Computed values

Crystal, Case, Theory, Remark, Molecular adsorption energy (negative if bound) [eV]
"native W oxide modelled as amorphous WO3 at an OH density of 4.1 nm⁻², after the reaction O-H* + MoOF4 → O-MoOF3* + HF", "H2 adsorbed, 1.46 nm² of surface per supercell", rev-vdW-DF2//r²SCAN+rVV10, not checked against measurements; one patch of a glass that a learned potential made; the precursor's own reaction is doubtful, -0.17
clean tungsten (110) surface, "H2 adsorbed on a full inhibitor layer of 2,2,6,6-tetramethyl-3,5-heptanedione (enol) (bound by Hthd → C11H19O2* + ½ H2; 1.3 per nm²), 1.48 nm² of surface per supercell", r²SCAN+rVV10, this method missed its lab check on layers' densities and losses, -0.09
bare TiN(100) slab, "(1,3-cyclohexadiene)(p-cymene)ruthenium adsorbed on a full inhibitor layer of bis(dimethylamino)dimethylsilane (bound by SiMe2(NMe2)2 → SiC4H12N* + C2H6N*; 1.1 per nm²), less one molecule per cell,, 1.78 nm² of surface per supercell", r²SCAN+rVV10, not checked against measurements, -1.36
amorphous Al2O3 with 7.2 OH per nm², "H2 adsorbed on a full inhibitor layer of butyltrihydroxysilane (bound by Si(nBu)(OH)3 + OH* → SiC4H11O3* + H2O; 3.6 per nm²), 1.11 nm² cell", r²SCAN+rVV10, this method missed its lab check on layers' densities and losses; one patch of a glass that a learned potential made; the slab has a lower form, -0.01